Calculated properties

PBEsol run on half-Heusler MgCuBi finished: resistivity of a square wire of width 8 nm at 300 K, including spin-orbit coupling = 37.7 μΩ-cm
PBEsol run on cubic rhenium(VI) oxide finished: resistivity of a square wire of width 8 nm at 300 K, including spin-orbit coupling = 13.2 μΩ-cm